Simulation summary

With r²SCAN on r²SCAN+rVV10 geometries, we obtain for a C atom (in C5H5Mg; bonded to H, 2 C and Mg; one of 5 alike) of reacted MgCp2 (split into C5H5Mg (on Rh) and C5H5 (on Rh)) on bare Rh(111) surface (coverage = 1.01/nm2) (remark: other products may be lower; a charge-transfer final state, so the main line may lie higher) a Bader charge on core-ionised C, counting the hole's positive charge of -1.29 e and a Bader electrons gained by the adsorbate upon core-hole creation (overestimates the charge transfer) of 0.55.
Calculations on orthorhombic Pca21 HfO2 in which Ce occupies 12.5% of the cation sites as a cluster of neighbouring dopants (mechanically free Hf28Ce4O64 cell, single-domain switching, spacer layers turning polar and polar layers nonpolar) with GGA-PBEsol (remark: not checked against measurements) yield an energy of the switched state relative to the initial state, with the dopant sites unchanged of 9.3 meV per formula unit and a P_s = ΔP/2 along the c axis of 47.8 μC/cm2.
With r²SCAN-D4//ωB97X-D3(BJ), we obtain for gaseous WF5(NEt2) (name: (diethylamido)pentafluorotungsten) (remark: not checked against measurements) an IE_v of 9.58 eV, an electron affinity (vertical) of 1.77 eV, an adiabatic electron affinity of 2.18 eV and an anion VDE of 2.51 eV.
Calculations on the reaction Si-O + HF → Si-F + H-O of one molecule with one Si-O bond in amorphous SiO2 of low density (at one 1.61 Å bond picked for a low transition state, with the attacked Si bonded to 4 O, and the leaving O to 2 Si at an angle of 125° to the bond) with transition-state theory on r²SCAN+rVV10 (remark: not checked against measurements; the glass is a bond-switching model; may be several orders of magnitude too high; the highest of 2 saddles; no tunnelling or back reaction) yield a lg k at 25 °C (rate constant k in s⁻¹, reactant molecule already beside the bond) of 2.0 and a log₁₀ of the pseudo-first-order rate constant per bond in s⁻¹, in equilibrium with gas at 1 bar and 25 °C of -0.3.
Calculations on the gas-phase reaction Ir(MeCp)(chd) → Ir(MeCp) + chd (chd: 1,3-cyclohexadiene) with ωB97M-V//PBE0-D3(BJ) (remark: not checked against measurements) yield a bond strength as the dissociation enthalpy at T = 298 K of 456.5 kJ mol⁻¹, a ΔG (298 K, 1 bar) of 391 kJ mol⁻¹, a ΔG (500 K, 1 bar) of 345 kJ mol⁻¹ and a ΔG (700 K, 1 bar) of 300 kJ mol⁻¹.
With HSE, we obtain for the polar Pca2₁ phase of HfO2 with 6.25 cat.% Eu and compensating vacancies on 1.56% of O sites (0 GPa, Hf30Eu2O63 quasirandom supercell, single configuration) a mean static k value at fixed strain of 21.3, a long-axis (a) static dielectric constant, strain-clamped of 18.7, a static dielectric constant along b at fixed strain of 22.5 and a polar-axis (c) static dielectric constant, strain-clamped of 22.6.
Calculations on a free-standing (011) film of 8 cation layers cut from monoclinic (P21/c) ZrO2 (with 1 × (3 O replaced by 2 N) on each face per 38 Å² cell) with one-shot HSE06 on r²SCAN+rVV10 orbitals and geometries (remark: not checked against measurements) yield a surface energy σ (mean of both faces, relative to the crystal and free NH3 and H2O at 0 K) of 3.42 J/m^2, a ΔE vs. bulk m-phase (P21/c) and free NH3 and H2O at 0 K of 1011.2 meV per cation, an energy of the substituted film plus released H2O minus that of the bare film plus consumed NH3, per 3 O replaced by 2 N of 4.571 eV and an IP − IP_bare (each from the bulk valence band edge and averaged over both faces) of -0.46 eV.
Calculations on RuO4 adsorbed on a full inhibitor layer of acetylacetone (enol) (bound by Hacac → C5H7O2* + ½ H2; 3.4 per nm²) on clean TiN (100) facet (simulation cell cross-section 1.78 nm²) with r²SCAN+rVV10 (remark: it binds more strongly between the inhibitors; its electronic state is in doubt; the adsorbed precursor is ionized, so this holds only at about one per cell) yield a closest approach of the molecule's O to any inhibitor H atom of 2.19 Å, a height of the precursor Ru atom above the topmost heavy atom of the undisturbed layer of 2.6 Å and a total Bader charge of the adsorbed molecule of -0.79 e.
Calculations on an MFM capacitor at V = 0 (film: Pca21 Hf0.5Zr0.5O2 (001), both electrodes: W (110)) (8 cation planes thick, ordered alloy, bcc W strained to fit the film, abrupt single-domain model, polarization counted from cubic fluorite, with 1/6 O removed for each outermost cation at its top interface, polarized toward the top interface, planes counted from the interface that the polarization points away from) with r²SCAN+rVV10 (remark: not checked against measurements) yield an average Bader charge of the cations in cation plane 1 of 2.45 e, an average Bader charge of the cations in cation plane 2 of 2.67 e, an average Bader charge of the cations in cation plane 3 of 2.67 e, an average Bader charge of the cations in cation plane 4 of 2.67 e, an average Bader charge of the cations in cation plane 5 of 2.67 e and an average Bader charge of the cations in cation plane 6 of 2.67 e.
With RPBE//rev-vdW-DF2, we obtain for the reaction Ti(CH3)Cl3(g) + Al(CH3)3(g) → TiAl(s) + 1/2 C2H6(g) + 3 CH3Cl(g) (remark: this method missed its lab check, putting depositions too far uphill) a ΔE_elec of reaction of 3.14 eV, a Gibbs free energy change at 200 °C for gaseous reactants and products each at 1 bar of 2.76 eV, a Gibbs free energy change at 300 °C for gaseous reactants and products each at 1 bar of 2.65 eV and a Gibbs free energy change at 400 °C for gaseous reactants and products each at 1 bar of 2.56 eV.
With PBE0-D3(BJ) on r²SCAN+rVV10 geometries, we obtain for the reaction Si-O + NH3 → Si-NH2 + H-O of one molecule with one Si-O bond in organosilica glass (SiCOH) with equimolar CH3 and Si (model composition Si22C22O33H66) (attack at the Si of one SiO3C1 unit, 1.63 Å bond taken as typical, leaving O shared by 2 Si with a bridging angle of 133°) (remark: the same calculation in r2SCAN+rVV10 missed its lab check on reaction energies; the glass is a bond-switching model) a reaction energy relative to the gas-phase molecule and the pristine glass (negative = exothermic) of 0.61 eV.
With ωB97M-V//ωB97X-D3(BJ), we obtain for the gas-phase dissociative ionization e⁻ + BCl2(OiPr) → BCl(OiPr)⁺ + Cl + 2 e⁻ (remark: not checked against measurements) a 0 K thermochemical limit for the reaction of 11.37 eV.
Calculations on ZrO2 in the antipolar Pbca structure, dual-substituted on the cation sublattice with 12.5% Gd and 12.5% Ta (0 GPa, Zr24Gd4Ta4O64 quasirandom supercell, single configuration) with HSE06 on r²SCAN+rVV10 geometries (remark: not checked against measurements; 4f levels left out) yield a calculated band-gap energy (counting any defect levels) of 5.01 eV.
Calculations on HNEt2 adsorbed on bare Ru(0001) (undissociated, 0.99 molecules/nm²) with r²SCAN+rVV10 yield a surface deformation energy of 0.06 eV, an adsorbate deformation energy of 0.15 eV, an adsorbate-slab interaction energy, excluding deformation energies of -1.86 eV and a dispersion component of the adsorption energy from the nonlocal correlation functional of -0.55 eV.
Calculations on F-43m 3C-SiC with 0.926% Ga occupancy of the C site (4.5×10²⁰ cm⁻³) (periodic neutral impurities, r2SCAN lattice of the undoped host, spin-orbit coupling neglected) with LAK on r²SCAN geometries (remark: not checked against measurements) yield a total magnetization per dopant atom of 1 μB, a μ(Ga) of 0.25 μB and a moment carried by the atoms neighbouring gallium of 0.16 μB.
Calculations on O interstitial in low-density amorphous InGaZnO4 (5.24 g/cm³) (peroxo site (q = 0 geometry), O(1)–In 2.18/2.21 Å, O(2)–Ga 1.96 Å, O(2)–In 2.22 Å) with DD-PBE0 (remark: a learned potential made the glass; not checked against measurements, and a related check on crystals missed; one site in one model) yield a (2-/0) transition level below the conduction band of 1.86 eV and a (2-/0) transition level above the valence band of 1.95 eV.